Ba-Ga compound BaGa in I4/mmm by r²SCAN -> heat of formation -0.45 eV/atom